Computed values

crystal & symmetry & method & computed smallest direct gap [eV] \\
\hline
Sr3Bi2O8 & R-3m & PBE0 & 3.604 \\